[PBEsol] Li₂YSbTeSe₃ (space group Pm, no. 6): hole mass (harmonic mean over directions) = 0.264 m_e, highest zone-centre vibration of the computed cell = 280.4 cm⁻¹, energy of mixing from Li2YSbTe4 and Li2YSbSe4 in the P2/m structure = 18.88 meV/atom
[PBEsol] CuBC₄N₄ (space group P4̄3m, no. 215), (001) biaxial strain, ε∥ = -2.4%, ε⊥ = 0: lowest optical phonon at the zone centre (negative if imaginary) = 40.85 cm⁻¹, mean electronic relative permittivity = 3.380, long-wavelength refractive index (mean over directions) = 1.839, birefringence (extraordinary less ordinary index) = 0.019
[r2SCAN] CoCuIn₂ (space group Imm2, no. 44) (remark: doubtful; without LO-TO splitting): highest zone-center phonon = 254 cm-1
[r2SCAN] Rb₂CaCl₂Br₂ (space group I4/mmm, no. 139): density = 2.969 g/cm³, mean distance to the nearest neighbour = 2.938 Å, lattice constant a = 5.331 Å, lattice constant c = 17.39 Å, mean distance from the Ca site to its 6 nearest neighbours = 2.736 Å
[rMS-RPBEl] phenacite-type Ge₃N₄, under biaxial strain of -2% in the (101̄0) plane: calculated smallest direct gap = 2.580 eV
[r2SCAN] Cs₃AuIBr (space group Imm2, no. 44): volume = 52.2 Å³/atom
[PBEsol] GaAl4As5 (space group I-4): formation energy = -0.41 eV/atom
[HISS+SOC] Cu3Au-type TiPt₃, at 12 gigapascals: lowest optical phonon at the zone centre (negative if imaginary) = 120.5 cm⁻¹
[HSE06+D3] InSBr (space group C2/m, no. 12): calculated band gap = 3.04 eV
[PBEsol] LaLuY₂O₆ (space group Pm, no. 6), +1% [100] uniaxial strain: energy relative to the unstrained cell = 0.518 meV/atom, uniaxial stress, positive in tension = 1.210 GPa
[r2SCAN] Cs₂TlTaSe₄ (space group I4̄2m, no. 121) (remark: doubtful): hole mass (harmonic mean over directions) = 1.240 m_e
[PBEsol] SiN2 (space group Pa-3), -1% uniaxial strain along [111]: volume = 7.2 Å³/atom
[PBEsol] BiRhF₆ (space group R3̄, no. 148): static dielectric constant = 9.2
[r2SCAN] CaRuAl2 (space group P4/mmm), on the lattice of CaRuGa2: density of states within about 0.2 eV of the Fermi level = 0.342 states/eV per atom, mean Fermi velocity = 4.904 10⁵ m/s, Drude plasma energy (mean over directions) = 4.045 eV, Drude plasma energy (in the basal plane) = 4.240 eV, Drude plasma energy (along c) = 3.621 eV, resistivity times mean free path, ρλ (mean over directions) = 17.33 10⁻¹⁶ Ω m²
[PET-MAD-S 1.6 (machine-learned potential)] Ta₂MoN₃ (space group R32, no. 155), +2% [0001] uniaxial strain: volume = 10.6 Å³/atom
[rSCAN] Ta₃MoCo₂ (space group Fmm2, no. 42): density of states within about 0.2 eV of the Fermi level = 0.828 states/eV per atom